HISS gives the complex formed by an aluminum dopant on a silicon site and a silicon antisite on the nitrogen site in beta-Si3N4 in P63/m, No. 176 (N site type: 3 × Si at mean 1.74 Å, spin polarization 1 μB at q = -1 and 0 μB at q = -2) (remark: one charge is never the lowest (negative U); the pair isn't bound at some charges; such values missed their lab check) a PL band width W(0 K) for electron capture by the -1 state of 0.49 eV and a PL FWHM (0 K, hole capture, initial charge -2) of 0.46 eV.
HISS predicts that a technetium dopant on a zirconium site in monoclinic ZrO2 in P21/c, No. 14 (total magnetization (μB): 0 for q = +3, 1 for q = +2) (remark: such values missed their lab check) has a PL band width W(0 K) for electron capture by the +3 state of 0.56 eV.
HISS predicts that Sc on Sn's site in rutile SnO2 in P42/mnm (net spin 2 μB at charge +1 and 1 μB at charge 0) (remark: such values missed their lab check) has a PL band width W(0 K) for electron capture by the +1 state of 0.56 eV.
DD-r2SCAN predicts that C on O's site in HfZrO4 in Pc (on the O site with 2 Hf + 2 Zr neighbours at a mean 2.19 Å, and after taking an electron on the O site with 2 Hf + 2 Zr neighbours at a mean 2.19 Å, net spin 0 μB at charge +4 and 1 μB at charge +3, in a metastable form at charge +3) (remark: it has rearranged away from the named sites; the host also self-traps holes; such values missed their lab check) has a PL FWHM (0 K, hole capture, initial charge +3) of 0.49 eV.